Calculated properties

optB88-vdW//rev-vdW-DF2 predicts that *MoOBr$_3$ → *MoBr$_3$ + *O over Mo(111) (remark: the same calculation in rev-vdW-DF2 missed its lab check; only an estimate, as no saddle converged; further bonds break past the saddle) has an activation energy from the adsorbed reactant of 0.11 eV. DFT (PBEsol) gives the band of the antisymmetric C-H stretch of CH3 bonded to Si (2 modes per cell) at the reacting site before the step Cl* + SiMe3* → SiMe3Cl (earlier: SiMe3Cl dissociates at its bond to Cl) on pristine Ru(0001) (1.0 nm² supercell) (remark: such values missed their lab check in r2SCAN+rVV10) a harmonic vibrational frequency (intensity-weighted average) of 3034 1/cm. LAK ΔSCF on r2SCAN geometries predicts that an O atom (of a hydroxyl; neighbours Ga at 1.92 Å (which has 4 O), Ga at 2.06 Å (5 O); H at 0.981 Å; 0.98 Å from the defect) at interstitial H (charge -1; as a hydroxyl; nearest metals Ga at 2.4 Å, Ga at 2.5 Å, Ga at 2.5 Å, Ga at 2.6 Å and Ga at 2.9 Å) in Ga$_2$O$_3$ in the amorphous state (remark: a learned potential made the glass; metals trap two of the electrons, and in HSE06 such forms are almost never as stable as charge +1; without the cell's charged background, about 0.2 eV higher per unit of positive charge) has an oxygen 1s core-level binding energy minus its mean value in the film without defects of 1.35 eV. TASK on r2SCAN geometries predicts that In-doped SiGe (F-43m, 6.25% of Ge sites substituted, 1.5×10²¹ cm⁻³) (atomically ordered alloy, neutral dopants on a regular lattice, r2SCAN cell of the dopant-free crystal, SOC off) (remark: not checked against measurements) has a hole–dopant coupling strength (RMS matrix element × cell volume, Δk = 0.80 Å⁻¹, 0.36 eV from the VBM) of 150 eV Å³. scalar-relativistic CCSD(T) gives an isolated neutral Zn–Sb atom pair (collision treated classically, repulsive wall only, lowest state found, as a function of relative translational energy) (remark: not checked against measurements) a cross section for momentum transfer at an energy of 100 eV of 4.43 Å² and a cross section for momentum transfer at an energy of 300 eV of 2.86 Å². CCSD(T)//ωB97X-D3(BJ) gives the gas-phase dissociative ionization e⁻ + ZnH(NEtMe) → ZnH + NEtMe⁺ (rearranged) + 2 e⁻ (remark: not checked against measurements) a thermochemical onset at 0 K of 8.49 eV. DFT (r2SCAN) gives a Ga atom (bonded to 6 O; 3.65 Å from the defect) at an O vacancy (charge 0; the missing O was bonded to 4 In; nearest metals In at 1.7 Å, In at 2.3 Å, In at 2.6 Å, In at 2.7 Å and Ga at 3.4 Å) in amorphous 10:1:1 indium-gallium-zinc oxide (remark: such values missed their lab check; a learned potential made the glass; it may ionize in a larger cell) a quadrupole interaction constant C_Q of the ⁷¹Ga nucleus of -10.7 MHz and an electric-field-gradient (EFG) asymmetry η of 0.88. ωB97X-D3(BJ) predicts that gaseous SiMe3Et⁺ (doublet, cation of: ethyltrimethylsilane) has a Hirshfeld charge on Si of 0.51 e, a Hirshfeld fragment charge per coordinated methyl group of 0.03 e, a Hirshfeld (stockholder) charge of the coordinated ethyl group of 0.39 e, a Hirshfeld N$_α$ − N$_β$ for the Si atom of 0.18, a Hirshfeld spin population per CH3 ligand of 0.04 and a Hirshfeld spin population of the C2H5 ligand of 0.70. PBE0-D3(BJ)//ωB97X-D3(BJ) gives the gas-phase ion-pair formation e⁻ + CuH2 → CuH⁺ + H⁻ + e⁻ (remark: not checked against measurements) a thermochemical onset at 0 K of 10.11 eV. DFT-LDA predicts that wurtzite AlN alloyed with Be and Ge at 16.7% and 16.7% of the cation sites, respectively (fully relaxed, single Al$_{32}$Be$_8$Ge$_8$N$_{48}$ SQS) (remark: the same calculation in r2SCAN+rVV10 missed its lab check) has a piezoelectric coupling coefficient k$_t$^2 of 4.9 %. HSE06 ΔSCF on r2SCAN+rVV10 geometries gives an N atom (in a molecule with no bond to the surface; bonded to 2 H and 2 C; donating 2 H bonds to O) of intact adsorbed HNMe2 on (0001) face of low quartz (α-SiO$_2$), terminated by geminal silanols at 9.7 per nm² (adsorbate coverage of 0.70 per nm²) (remark: its lab check passed, but had no case like this) a N 1s binding energy (referenced to the vacuum level of the adsorbate-free surface, calibrated to one measured line) of 406.81 eV. RPBE on rescaled r2SCAN geometries predicts that a free-standing 0.59 nm thick (101) film of MoSi2 (I4/mmm) (6 atomic layers, both faces Si-terminated and cut 0.99 Å above the next Mo layer, with 7.4 H atoms/nm² adsorbed in an ordered layer on the top face) (remark: not checked against measurements) has an E$_{ads}$ per H atom (vs. ½ H$_2$, negative = exothermic, ZPE excluded) of -0.40 eV. CCSD(T)//ωB97X-D3(BJ) gives the gas-phase dissociative ionization e⁻ + HNEt2 → NEt2⁺ (rearranged) + H + 2 e⁻ (parent molecule: diethylamine) a thermochemical onset at 0 K of 9.08 eV. DFT (r2SCAN) gives C in place of Si at the CoSi(001) (B20) / TiN(111) (Ti-terminated) coincidence interface (solute occupying the most compressed Si site, one per 1.15 nm², surface cells matched 6:15, rotated by 0°, TiN strained 1.5% and -2.4%) (remark: not checked against measurements; an idealized interface, with no sites tried inside the TiN; may not be fully relaxed; the host has moments that may be an artifact; the interface was relaxed in a higher electronic state) a segregation energy E$_{seg}$ (zero: solute substituting in bulk CoSi, negative: bound) of -0.77 eV. r2SCAN ΔSCF on r2SCAN+rVV10 geometries gives an O atom (bonded to C) of intact adsorbed W(CO)6 on hydroxylated ($\bar{1}$11) face of monoclinic-phase HfO$_2$ bearing 2.3 terminal and 2.3 bridging OH groups per square nanometer (adsorbate coverage of 0.76 per nm²) (remark: its lab check passed, but had no case like this; a bond of the surface opens) an O 1s binding energy (referenced to the vacuum level of the adsorbate-free surface, calibrated to one measured line) of 537.91 eV, an O 1s core-level shift with respect to the substrate line of 2.71 eV, an initial-state contribution to the substrate-referenced oxygen 1s binding-energy shift of 2.17 eV and a core-hole screening contribution to the O 1s BE shift relative to the substrate signal of 0.54 eV. ωB97M-V//ωB97X-D3(BJ) predicts that the dipolar dissociation (DD) channel e⁻ + WH$_2$Cl$_3$ → H⁻ + [WHCl$_3$]⁺ + e⁻ (gas phase) (remark: not checked against measurements; a structure keeps a stray imaginary mode) has a thermochemical onset at 0 K of 9.68 eV.